Formula & Symmetry & Case & Method & Result \\
\hline
cubic helium & Fm$\bar{3}$m & P = 4.5 GPa & DFT (LDA) & CBM effective mass 0.81 m_0 \\
Mo4SiC2P & P-6m2 & - & SCAN & density of states within about 0.2 eV of the Fermi energy 0.615 states/eV per atom \\